First-principles data

* rhombohedral K₃RbMgAs₂ [R3m]: HSE06 calculated E_g^dir 1.113 eV
* trigonal CdZrSeO₆ [P312]: HSE06 calculated E_g^dir 3.448 eV